CrIn2F5 (space group P-1, No. 2)
functional: r2SCAN+U+rVV10
mean phonon frequency (In): 72 cm-1
mean phonon frequency (Cr): 331 cm-1
mean phonon frequency (F): 270 cm-1